DFT results

Crystal	Space group	System	Theory	Remark	Result	lab value
HfZrTi2S8 (hafnium zirconium titanium sulfide)	C2/m, no. 12	2D form, 1-layer slab	HISS	-	electron affinity (EA) 5.44 eV	-
Mn-Ru-Ir compound MnRuIr4	P2/m, no. 10	-	r2SCAN meta-GGA	-	DOS near EF (about ±0.4 eV) 0.798 states/eV per atom; spin polarization near EF 17.99 %; maximum atom-resolved spin moment 3.254 μB	-
BeMg2TeSeS	Cm, no. 8	-	HSE06 hybrid DFT	-	ρ 3.434 g/cm³; average distance from each atom to its closest neighbor 2.389 Å; unit-cell parameter a 21.23 Å; cell length b 4.065 Å; c-axis lattice parameter 7.015 Å; cell angle beta (conventional cell) 108.8 °	-
Cu2ZnSnSeTe3	Cm, no. 8	(010)-oriented surface, 4.2 Å thick film	DFT (PBEsol)	-	ionization potential 5.28 eV	-
RbHS	Cmcm	(100) surface, 4.9 Å film	MS1	-	theoretical energy band gap 3.68 eV	-
Fe-Co compound FeCo5	P4/mmm, no. 123	(101)-oriented surface, 14.3 Å thick film	HSE06 hybrid DFT	doubtful: it includes the strain energy of another functional's geometry	specific surface energy 2.28 J m⁻²	-
RbGeO6I	P312, no. 149	-	DFT (PBEsol)	-	theoretical largest spacing between adjacent energy levels near the Fermi level 2.675 eV; theoretical energy separation between the highest filled and lowest empty states 2.675 eV	-
La2AsSe	P4/mmm	(110) surface, 15.2 Å film	HSE06 hybrid DFT	doubtful: it includes the strain energy of another functional's geometry	specific surface energy 0.56 J m⁻²	-
Hg4MgSe4Te	Imm2, no. 44	-	HSE06 hybrid DFT	-	theoretical energy band gap 0.31 eV	-
TaCoTe5 (tantalum cobalt telluride)	Cmcm, no. 63	2D form, 2 layers thick	MS-B86bl	-	work function φ 4.80 eV	-
Pd-In compound Pd2In3	P-3m1, no. 164	Mn_Pd center, substitution level 1/12	BEEF-vdW	doubtful: it includes the strain energy of another functional's geometry	substitution energy E_sub 1.52 eV	-
Ca3TaNb3N8 (calcium tantalum niobium nitride)	R-3m, no. 166	Ta_Nb^{0} center, supercell of 30 atoms	DFT (PBEsol)	-	DOS near EF (about ±0.4 eV) 0.240 states/eV per atom	-
hexagonal hafnium diboride	-	(10-11)-oriented surface, 19.2 Å thick film	HSE06 hybrid DFT	-	work function φ 4.30 eV	HfB2 (P6/mmm): work function 3.85 eV
Ag2TlAsS4	I222, no. 23	(010)-oriented surface, 16.9 Å thick film	SCAN+rVV10	doubtful: it includes the strain energy of another functional's geometry	specific surface energy 0.29 J m⁻²	-
Ba2MgS2I2	I4/mmm	(100) surface, 9.9 Å film	HSE06 hybrid DFT	-	theoretical smallest direct gap 3.811 eV	-
Ru-Rh compound RuRh2	I4/mmm, no. 139	-	HSE06 hybrid DFT	-	theoretical energy band gap 0.00 eV	-
RbNa2TaSe4 (rubidium sodium tantalum selenide)	I-42m, no. 121	-	r2SCAN meta-GGA	-	mean atomic volume 31.9 Å³ per atom	-
AlIn2Se3 (aluminum indium selenide)	P1, no. 1	2D form, 1-layer slab	HSE06+D3	-	theoretical energy band gap 2.79 eV	-
Sc-Pt-Sn compound ScPt12Sn3	P4/mmm, no. 123	v_Sn^{0} center (site 2 of 2), supercell of 32 atoms	r2SCAN meta-GGA	-	average outward relaxation of the first-neighbor shell around the defect -0.064 Å; maximum host-atom displacement 0.154 Å	-
Ti3AlC (titanium aluminum carbide)	R-3m, no. 166	Pd_Al center, substitution level 1/7	r2SCAN meta-GGA	-	unit-cell parameter a 5.893 Å; c-axis lattice parameter 7.204 Å; mean dopant–neighbour distance over the 12 closest atoms 2.939 Å; lattice volume change on a per-atom basis -0.194 %	-
NdTeCl	-	(001)-oriented film, around 8 Å in thickness	HSE06 hybrid DFT	-	net spin moment 1.00 μB per atom	-
CrZnSF5	P1	-	r2SCAN meta-GGA	-	unit-cell parameter a 6.144 Å; cell length b 6.890 Å; c-axis lattice parameter 7.147 Å	-
Ca2PtSi	R3m	Ir substituting for Pt, 1 in 7	DFT-LDA	-	DOS near EF (about ±0.4 eV) 0.679 states/eV per atom	-
CuNiO2 (copper nickel oxide)	C2/m, no. 12	(100)-oriented surface, 7.2 Å thick film	DFT (PBEsol)	-	work function φ 4.89 eV	-
Hf3N2 (hafnium nitride)	R-3c, no. 167	(10-11)-oriented surface, 9.1 Å thick film	MS-PBEl	-	work function φ 2.86 eV	-
LaPd2Au	Pmma	Hf substituting for La, 1 in 8	DFT (PBEsol)	-	DOS near EF (about ±0.4 eV) 0.410 states/eV per atom	-
Y-Sc compound Y4Sc3	I4/mmm, no. 139	(101)-oriented surface, 13.6 Å thick film	r2SCAN meta-GGA	-	DOS near EF (about ±0.2 eV) 1.671 states/eV per atom	-
DyAgCu4	F-43m	-	DFT (PBEsol)	-	unit-cell parameter a 7.029 Å	a = 7.112 Å (AuBe5 type, powder, X-ray diffraction)
Mg-Ga-Sn compound Mg5GaSn	P4/mmm, no. 123	Hg_Ga center, substitution level 1/8	HISS	doubtful	DOS near EF (about ±0.4 eV) 0.217 states/eV per atom	-
Ti2SiSb3	P-4m2, no. 115	Bi_Sb center (9-fold site), substitution level 1/12	HSE06 hybrid DFT	-	DOS near EF (about ±0.4 eV) 0.319 states/eV per atom	-
Cs-Rb-Bi compound Cs3Rb3Bi2	P3m1, no. 156	(11-20)-oriented surface, 16.1 Å thick film	HSE06 hybrid DFT	-	ionization potential 2.33 eV	-
Ag3SiTe4	I-42m, no. 121	-	r2SCAN meta-GGA	-	DOS near EF (about ±0.4 eV) 0.497 states/eV per atom	-